First-principles data

According to r2SCAN, GdFeNi₄ (space group P6/mmm) has a magnetic moment per atom of 0.47 Bohr magnetons per atom.
According to r2SCAN+rVV10, Bi2OF4 (space group R-3m) has a magnetic moment per atom of 0.00 Bohr magnetons per atom.
At the r2SCAN+U level, La₅Co₃NbO₁₃ (space group P2₁) (remark: the magnetic order is undecided) shows a magnetic moment per atom of 0.00 Bohr magnetons per atom.
At the r2SCAN level, Zn₃Mn₄GeN₈ (space group R3m) (remark: the magnetic order is undecided) shows a magnetic moment per atom of 0.13 Bohr magnetons per atom.
According to r2SCAN, LaY₃Rh₃PtSbTe₃ (space group Amm2) has a magnetic moment per atom of 0.00 Bohr magnetons per atom.
According to HSE06, MgBe2S3 (space group Cmc21) has a magnetic moment per atom of 0.00 Bohr magnetons per atom.
According to r2SCAN+rVV10, CuAsS₂ (space group Pnma) has a magnetic moment per atom of 0.00 Bohr magnetons per atom.
According to r2SCAN, In₂HfO₅ (space group Pnma) has a magnetic moment per atom of 0.00 Bohr magnetons per atom.
At the r2SCAN level, MnAlSi (space group P4/nmm) shows a magnetic moment per atom of 0.71 Bohr magnetons per atom.
At the r2SCAN+rVV10 level, KCdBr₃ (space group R3̄) shows a magnetic moment per atom of 0.00 Bohr magnetons per atom.
According to r2SCAN, AgInGeTe₄ (space group I4̄) has a magnetic moment per atom of 0.00 Bohr magnetons per atom.
At the r2SCAN+rVV10 level, NaAlSb₄ (space group Pnma) shows a magnetic moment per atom of 0.00 Bohr magnetons per atom.
According to r2SCAN, MoTc₆Ni (space group P6̄m2) has a magnetic moment per atom of 0.00 Bohr magnetons per atom.
According to r2SCAN, Nb₅MoGeSb (space group Pmm2) has a magnetic moment per atom of 0.00 Bohr magnetons per atom.
At the r2SCAN level, BePtS₂ (space group P4̄m2) shows a magnetic moment per atom of 0.00 Bohr magnetons per atom.
According to r2SCAN, Ta₃B₈ (space group P6/mmm) has a magnetic moment per atom of 0.00 Bohr magnetons per atom.
At the r2SCAN level, CaPb₃TeS₃ (space group Pm3̄m) shows a magnetic moment per atom of 0.00 Bohr magnetons per atom.
According to r2SCAN, ordered Mg₀.₅Zn₀.₅O (space group Pmc2₁) has a magnetic moment per atom of 0.00 Bohr magnetons per atom.
According to r2SCAN+rVV10, Rh2SiSe3 (space group Pm) has a magnetic moment per atom of 0.00 Bohr magnetons per atom.
At the r2SCAN+rVV10 level, NaMgPdAgSb₂ (space group Pmm2) shows a magnetic moment per atom of 0.00 Bohr magnetons per atom.
At the r2SCAN+rVV10 level, ordered SbBr₂.₅Cl₀.₅ (space group P1) shows a magnetic moment per atom of 0.00 Bohr magnetons per atom.
According to r2SCAN, NbNi₂Zn (space group Pmmn) has a magnetic moment per atom of 0.19 Bohr magnetons per atom.
According to r2SCAN, AlBS₃ (space group P6₃) has a magnetic moment per atom of 0.00 Bohr magnetons per atom.
According to r2SCAN, Mg₃Si(BO₃)₂(CO₃)₂ (space group R3̄) has a magnetic moment per atom of 0.00 Bohr magnetons per atom.